Computed values

At the r²SCAN-D4//PBE0-D3(BJ) level, the gas-phase reaction Ag(dmap) + H2O → Ag(OH) + Hdmap (dmap: 1-dimethylamino-2-propoxo) (remark: not checked against measurements) shows an enthalpy change of the reaction at 298 K of 39.4 kJ/mol. At the ωB97M-V//PBE0-D3(BJ) level, the gas-phase reaction PEt3 + NH3 → PEt2(NH2) + C2H6 (remark: not checked against measurements) shows an enthalpy change of the reaction at 298 K of -21.7 kJ/mol, a reaction Gibbs energy, Δ_rG, at T = 298 K and p = 1 bar of -25 kJ/mol, a reaction Gibbs energy, Δ_rG, at T = 500 K and p = 1 bar of -29 kJ/mol and a reaction Gibbs energy, Δ_rG, at T = 700 K and p = 1 bar of -32 kJ/mol. According to ωB97M(2)//PBE0-D3(BJ), the gas-phase reaction Sr(OiPr)2 → Sr(OH)(OiPr) + propene (remark: not checked against measurements) has an enthalpy change of the reaction at 298 K of 62.9 kJ/mol. According to PBE0-D3(BJ), the gas-phase reaction ZrEt4 + HF → ZrEt3F + C2H6 (remark: not checked against measurements) has an enthalpy change of the reaction at 298 K of -239.7 kJ/mol and a ΔS(298 K, 1 bar) for the reaction of -8 J/(mol K). At the optB88-vdW//PBE0-D3(BJ) level, the gas-phase reaction CH3CH(CH3)NCH2 → CH3CHCH3 + CH2N (remark: not checked against measurements) shows a molar reaction enthalpy at 298 K of 291.0 kJ/mol. According to PBE0-D3(BJ), the gas-phase reaction Hf(N(CH3)2)4 → Hf(N(CH3)2)3(CH3N) + CH3 (remark: not checked against measurements) has a molar reaction enthalpy at 298 K of 335.1 kJ/mol and a reaction entropy change, ΔS_r, at 298 K and 1 bar of 178 J/(mol K). At the r²SCAN-D4//PBE0-D3(BJ) level, the gas-phase reaction In(NEtMe) → InH + MeN=CHMe (remark: not checked against measurements) shows an enthalpy change of the reaction at 298 K of 135.7 kJ/mol. At the optB88-vdW//PBE0-D3(BJ) level, the gas-phase reaction Al(C2H5)2(CH3O) → Al(C2H5)(CH3O) + C2H5 (remark: not checked against measurements) shows a molar reaction enthalpy at 298 K of 293.9 kJ/mol. According to r²SCAN-D4//PBE0-D3(BJ), the gas-phase reaction Al(MeCp) → Al + MeCp (remark: not checked against measurements) has a molar reaction enthalpy at 298 K of 372.4 kJ/mol. According to ωB97M-V//PBE0-D3(BJ), the gas-phase reaction SnH3Et → SnH4 + C2H4 (remark: not checked against measurements) has an enthalpy change of the reaction at 298 K of 103.4 kJ/mol, a reaction Gibbs energy, Δ_rG, at T = 298 K and p = 1 bar of 67 kJ/mol, a reaction Gibbs energy, Δ_rG, at T = 500 K and p = 1 bar of 41 kJ/mol and a reaction Gibbs energy, Δ_rG, at T = 700 K and p = 1 bar of 16 kJ/mol. According to r²SCAN-D4//PBE0-D3(BJ), the gas-phase reaction H2O2 → 2 OH (remark: not checked against measurements) has a molar reaction enthalpy at 298 K of 192.0 kJ/mol. At the RPBE//PBE0-D3(BJ) level, the gas-phase reaction MoO2Cl → MoOCl + O (remark: not checked against measurements) shows a molar reaction enthalpy at 298 K of 638.0 kJ/mol. According to ωB97M-V//PBE0-D3(BJ), the gas-phase reaction LaI3 + NH3 → LaI2(NH2) + HI (remark: not checked against measurements) has an enthalpy change of the reaction at 298 K of 101.6 kJ/mol, a reaction Gibbs energy, Δ_rG, at T = 298 K and p = 1 bar of 99 kJ/mol, a reaction Gibbs energy, Δ_rG, at T = 500 K and p = 1 bar of 95 kJ/mol and a reaction Gibbs energy, Δ_rG, at T = 700 K and p = 1 bar of 91 kJ/mol. At the ωB97M-V//PBE0-D3(BJ) level, the gas-phase reaction SiMe3(NEt2) + HF → SiMe2F(NEt2) + CH4 shows an enthalpy change of the reaction at 298 K of -163.1 kJ/mol, a reaction Gibbs energy, Δ_rG, at T = 298 K and p = 1 bar of -162 kJ/mol, a reaction Gibbs energy, Δ_rG, at T = 500 K and p = 1 bar of -161 kJ/mol and a reaction Gibbs energy, Δ_rG, at T = 700 K and p = 1 bar of -159 kJ/mol. According to PBE0-D3(BJ), the gas-phase reaction MoO2I2 + SiH4 → MoO2HI + SiH3I (remark: not checked against measurements) has an enthalpy change of the reaction at 298 K of 64.3 kJ/mol and a ΔS(298 K, 1 bar) for the reaction of 27 J/(mol K). At the ωB97M-V//ωB97X-D3(BJ) level, the gas-phase oxidative addition RhCl(PF3)2 + NH3 → RhH(NH2)Cl(PF3)2 (remark: this method missed its lab check on transition metals' reaction enthalpies) shows a ΔH of reaction at 298 K of 22.2 kJ/mol, a Gibbs free energy of reaction at 100 °C and 1 bar of 79.1 kJ/mol, a Gibbs free energy of reaction at 200 °C and 1 bar of 94.1 kJ/mol, a Gibbs free energy of reaction at 300 °C and 1 bar of 108.9 kJ/mol and a Gibbs free energy of reaction at 400 °C and 1 bar of 123.4 kJ/mol. According to RPBE//PBE0-D3(BJ), the gas-phase reaction Al(CH3CH(CH2)CH3)2(CH2CHCH2) → Al(CH3CH(CH2)CH3)(CH2CHCH2)(CH3CHCH2) + CH3 (remark: not checked against measurements) has a molar reaction enthalpy at 298 K of 265.1 kJ/mol. According to PBE0-D3(BJ)//ωB97X-D3(BJ), the gas-phase abstraction Ru(cymene)(chd) + H → Ru(cyclo[C(CH(CH3)2)CHCHC(CH2)CHCH])(chd) + H2 (chd: 1,3-cyclohexadiene, cymene: p-cymene) (remark: the same calculation in ωB97M-V missed its lab check on transition metals' reaction enthalpies) has a ΔH of reaction at 298 K of -48.1 kJ/mol. At the r²SCAN-D4//PBE0-D3(BJ) level, the gas-phase reaction Al(CH3CH(CH2)CH3)2Cl → Al(CH3CH(CH2)CH3)2 + Cl (remark: not checked against measurements) shows a molar reaction enthalpy at 298 K of 507.3 kJ/mol. According to r²SCAN-D4//PBE0-D3(BJ), the gas-phase reaction AlH2(SH) → AlH + H2S (remark: not checked against measurements) has an enthalpy change of the reaction at 298 K of 252.2 kJ/mol. According to ωB97M-V//PBE0-D3(BJ), the gas-phase reaction Se(OEt)2 → SeH(OEt) + MeCHO (remark: not checked against measurements) has an enthalpy change of the reaction at 298 K of 17.1 kJ/mol, a reaction Gibbs energy, Δ_rG, at T = 298 K and p = 1 bar of -38 kJ/mol, a reaction Gibbs energy, Δ_rG, at T = 500 K and p = 1 bar of -77 kJ/mol and a reaction Gibbs energy, Δ_rG, at T = 700 K and p = 1 bar of -116 kJ/mol. At the RPBE//PBE0-D3(BJ) level, the gas-phase reaction SiH3F → SiH2F + H (remark: not checked against measurements) shows a molar reaction enthalpy at 298 K of 359.4 kJ/mol. At the ωB97M-V//ωB97X-D3(BJ) level, the gas-phase reaction Al(CH3CH(CH3)O)(CH3)2 + B(OH)(OSiH3)2 → Al(OB(OSiH3)2)(CH3CH(CH3)O)(CH3) + CH4 (second reactant: a molecular model of boron's hydroxyl; surface modeled: silica) (remark: not checked against measurements; the new group bends back onto the metal, which a surface may not allow) shows a ΔH of reaction at 298 K of -171.1 kJ/mol, a Gibbs free energy of reaction at 100 °C and 1 bar of -143.0 kJ/mol, a Gibbs free energy of reaction at 200 °C and 1 bar of -135.1 kJ/mol, a Gibbs free energy of reaction at 300 °C and 1 bar of -127.0 kJ/mol and a Gibbs free energy of reaction at 400 °C and 1 bar of -118.9 kJ/mol. According to CCSD(T)//PBE0-D3(BJ), the gas-phase reaction CF2CCHC(CF2)OH → CF2CCC(CF2)OH + H (remark: not checked against measurements) has a molar reaction enthalpy at 298 K of 384.8 kJ/mol.